Compound; Space group; System; Functional; Remark; Result
LiMnFeO4; P4_122; -; r2SCAN+U; -; "theoretical density 4.28 g/cm³; energy relative to competing phases 7 meV/atom"
NaGaGeO4; Pna21; -; DFT (r2SCAN); -; net magnetic moment μ 0.00 μB per atom
GaRhO3; C2/m; -; hybrid DFT (HSE06); -; "calculated smallest direct gap 3.10 eV; theoretical density 6.70 g/cm³; energy relative to competing phases 18 meV/atom"
MnCo2Ir6; Cmcm; -; DFT (r2SCAN); -; cell volume per atom 13.4 Å3/atom
LiFe4B4; P4_2/n; -; DFT (r2SCAN); -; "theoretical density 5.06 g/cm³; energy relative to competing phases 134 meV/atom; cohesive energy of the solid 5.12 eV atom⁻¹; density of states at the Fermi level 0.44 per eV per atom"
Al5O3N3; Pmm2; -; DFT (r2SCAN); -; ΔHf -2.28 eV atom⁻¹
Mo4SiSe8; F-43m; -; r2SCAN+rVV10; -; cell volume per atom 20.1 Å3/atom
Mn2IrAu; P4/nmm; -; DFT (r2SCAN); -; net magnetic moment μ 0.00 μB per atom
Sr3LuScO6; Cmcm; (011) surface plane; DFT (r2SCAN); -; γ_surf 0.89 J/m²
Tb4Zr2N5; P-3m1; -; DFT (r2SCAN); "4f moments left out; the magnetic order is undecided"; net magnetic moment μ 0.09 μB per atom
Mg2BeAsBr3; P-3m1; -; G0W0 with spin-orbit coupling; -; calculated band gap 2.73 eV
Sr3B2N4; Cmmm; -; DFT (r2SCAN); -; ΔHf -1.27 eV atom⁻¹
Ni2PtSi6; C2/c; (33-1) surface, no spin; DFT (r2SCAN); -; electron work function 4.71 eV
BaY5Sb2Te4; P4/mmm; -; DFT (r2SCAN); -; bulk elastic modulus 55 GPa
CuSn2(AsO4)3; Cc; -; hybrid DFT (HSE06); -; calculated band gap 1.53 eV
Hf5Re3Hg3; P4/nmm; (001) surface plane; DFT (r2SCAN); -; ΔE_H* (r2SCAN) 0.36 eV
ordered Ga0.5Al0.5Te; I4/mcm; -; r2SCAN+rVV10; -; ΔHf -0.33 eV atom⁻¹
Nb2Co3Ge; P6_3/mmc; H in an interstitial position; DFT (r2SCAN); -; "H binding energy (one added atom) 0.01 eV; lattice volume expansion due to a single hydrogen interstitial 2.8 Å^3; net spin moment change of the simulation cell after inserting one hydrogen atom 0.06 Bohr magnetons; decrease in total magnetic moment on adding one H atom -0.06 Bohr magnetons"
Ta2O5; P63/mmc; -; derived from HSE06, and from the study of self-trapping (r2SCAN, with the carrier's self-interaction removed), with any spin-orbit correction; -; calculated band gap (including any spin-orbit correction) minus the self-trapped electron level depth 3.58 eV
Rh2Pt8Si5; I4/mmm; -; DFT (r2SCAN); -; net magnetic moment μ 0.00 μB per atom
PbY8In7O24; P-1; -; r2SCANh; -; "calculated Eg^SOC 2.12 eV; theoretical density 6.68 g/cm³; energy relative to competing phases 67 meV/atom"
Ta2Nb3C4; C2/m; -; DFT (r2SCAN); -; ΔHf -0.67 eV atom⁻¹
TaPd; P4/nmm; -; DFT (r2SCAN); -; net magnetic moment μ 0.00 μB per atom
Na3AlO3; C2/m; -; DFT (r2SCAN); -; net magnetic moment μ 0.00 μB per atom
stannic selenide (SnSe2); Pnma; -; r2SCAN+rVV10; -; bulk elastic modulus 37 GPa
Sr2LaTaO6; P2_1/c; -; DFT (r2SCAN); -; "shear elastic modulus 59 GPa; tensile modulus 155 GPa"
Ti6Ru8Sb3; P3m1; -; DFT (r2SCAN); -; bulk elastic modulus 209 GPa
Ba3PbSn4O12; R3m; -; hybrid DFT (HSE06); -; calculated band gap 2.64 eV
ThSbF; P-6m2; -; r2SCAN+rVV10; -; "shear elastic modulus 54 GPa; tensile modulus 138 GPa"
MoGaGe; Pnma; -; DFT (r2SCAN); -; "theoretical density 8.29 g/cm³; energy relative to competing phases 167 meV/atom; cohesive energy of the solid 4.11 eV atom⁻¹; density of states at the Fermi level 0.70 per eV per atom"
Mn5O8; C2/m; (001) surface; DFT (r2SCAN); may be polar; γ_surf 1.12 J/m²
TaNb3N4; P-6; dilute Cu solute; DFT (r2SCAN); -; "solution energy of Cu 1.99 eV; E_sol(Cu) at the solubility limit 1.99 eV; volume change per Cu solute atom -2.2 Å^3; heat of solution at saturation minus that from the element 0.00 eV"